First-principles data

OFR2 gives W2Pt6Cu3Ag (space group I4mm) (remark: doubtful: it includes the strain energy of another functional's geometry) a WPt3Cu2–WPt3Ag2 mixing energy (P4/mmm endmembers as reference) of 14.88 meV atom⁻¹.